First-principles data

| Compound | Space group | Method | Enthalpy of formation [eV per atom] |
|---|---|---|---|
| orthorhombic Sr8Ti7O24 | Cmce, #64 | r²SCAN+U | -3.2 |